DFT results

According to HSE06+D3, YInBr6 [C2, monoclinic] has a largest normal-mode wavenumber at the simulation cell's Brillouin-zone center of 215.0 cm^-1 and an enthalpy of mixing ΔH_mix from the C2/m end members InBr3 and YBr3 of 11.80 meV per atom.
At the HSE06+D3 level, Ca4Cl3FAt4 [I-42m] shows a largest normal-mode wavenumber at the simulation cell's Brillouin-zone center of 286.9 cm^-1.
According to DFT (PBEsol), BaSr3O8 [Imm2] has a largest normal-mode wavenumber at the simulation cell's Brillouin-zone center of 914.8 cm^-1.
According to HSE06 hybrid DFT, AgGaSTe [I2_12_12_1, orthorhombic] has a largest normal-mode wavenumber at the simulation cell's Brillouin-zone center of 326.3 cm^-1.
According to DFT (PBEsol), CdZn2SeS2 [Cc, monoclinic] has a largest normal-mode wavenumber at the simulation cell's Brillouin-zone center of 318.1 cm^-1 and an enthalpy of mixing ΔH_mix from the Cc end members CdZn2Se3 and CdZn2S3 of 4.432 meV per atom.
At the DFT (PBEsol) level, ordered Ba0.5Ca0.5O2 [Cmmm, orthorhombic] shows a largest normal-mode wavenumber at the simulation cell's Brillouin-zone center of 937.9 cm^-1.
At the r2SCAN meta-GGA level, LaAlS2 [Pm, monoclinic] shows a largest normal-mode wavenumber at the simulation cell's Brillouin-zone center of 404.5 cm^-1.
According to PET-MAD-S 1.6+D3(BJ) (machine-learned potential), WSSe [Cm, monoclinic] has a largest normal-mode wavenumber at the simulation cell's Brillouin-zone center of 401.8 cm^-1.
At the PET-OMat-S (machine-learned potential) level, K2Na2SiCN4 [Cm, monoclinic] shows a largest normal-mode wavenumber at the simulation cell's Brillouin-zone center of 1947 cm^-1.
At the DFT (PBEsol) level, manganous oxide [Cmc2_1, orthorhombic] (biaxially strained by -3% in the (001) plane, cell otherwise fixed) (remark: doubtful: it relaxed to a cell whose proportions differ from the given one's by over 8%) shows a largest normal-mode wavenumber at the simulation cell's Brillouin-zone center of 547.2 cm^-1, a highest spin magnetic moment among all atomic sites of 3.561 Bohr magnetons, an energy relative to the unstrained structure of 14.88 meV per atom and an average in-plane stress (σ_xx + σ_yy)/2 (tensile > 0) of -6.951 GPa. In experiments on unstrained MnO (Fm-3m), the ordered moment is 5 μB (for Mn, neutron diffraction).
According to SevenNet-0+D3(BJ) (machine-learned potential), SrZn2Cl5F [Cm] has a largest normal-mode wavenumber at the simulation cell's Brillouin-zone center of 369.2 cm^-1.
According to optPBE-vdW, ordered TlI0.5Cl0.5 [Pm, monoclinic] has a largest normal-mode wavenumber at the simulation cell's Brillouin-zone center of 121.7 cm^-1 and an enthalpy of mixing ΔH_mix from the Cmcm end members TlI and TlCl of 34.26 meV per atom.